Simulation summary

Compound; Space group; Functional; Electronic DOS in a window of about ±0.4 eV centered on the Fermi energy [states/eV per atom]; Spin polarization ratio near the Fermi energy [%]; max. atomic spin moment m_s [Bohr magnetons]
tetragonal Hf3RhCo2; P4/mmm, tetragonal; TM; 0.675; 34.36; 1.301